DFT results

We ran DFT (PBEsol) on hexagonal Mg3Sc3Rh2 (P-62m) and found that its DOS within ~0.2 eV of EF is 0.681 states/eV per atom, its VRH shear modulus G is 29.87 GPa, its Hill-averaged Young's modulus is 80.00 GPa, its C11 is 123.0 GPa, its C12 is 71.50 GPa and its C13 is 57.32 GPa.
When tetragonal Ag4RhCu (I422) is calculated with MS-B86bl, the DOS within ~0.2 eV of EF is 0.473 states/eV per atom.